Computed values

| Crystal | Symmetry | Method | Remark | Energy of mixing from In3GaSe4 and Al3GaSe4 in the I-42m structure [meV/atom] |
|---|---|---|---|---|
| AlGaIn₂Se₄ | I222, orthorhombic | r²SCAN | doubtful: the cell and its end members may not have kept one structure | 97.92 |